Crystal  Space group  Theory  DOS at EF [per eV per atom]
Ba2NiReO6  Fm-3m  r²SCAN+U  0.49
Hf5Zr2Co2Pd  P4/mbm  r²SCAN  0.97
CoGa2  Cmcm  r²SCAN  0.27
SrIn5Ga2  Immm  r²SCAN  0.34
Y2CTe  R-3m  r²SCAN  0.080
Hf6Sn2As  P-62m  r²SCAN  0.30
Ta3NiAl2N  Fd-3m  r²SCAN  0.42
Y4PdZn  F-43m  r²SCAN  0.83
Zr2PdCu3In2  P-4m2  r²SCAN  0.24
BaAgAl2Sn  I4mm  r²SCAN  0.29
CeCo9Ga4  I4/mcm  r²SCAN  1.01
ScV2  I4/mmm  r²SCAN  1.27